DFT results

Ba4AlNbO8 in P21/c, no. 14 by r2SCAN meta-GGA => hole effective mass along [010] 5.2 mₑ, m_h* along a 15 mₑ
In5Te in Cmmm, no. 65 by r2SCAN meta-GGA => 5s-projected electron count per In site in the occupied bands 1.4, normalized first moment of the occupied In 5s projected density of states about E_F -4.53 eV, 5p-projected electron count per In site in the occupied bands 1.6, normalized first moment of the occupied In 5p projected density of states about E_F -3.61 eV, 5s-projected electron count per Te site in the occupied bands 1.8, normalized first moment of the occupied Te 5s projected density of states about E_F -11.30 eV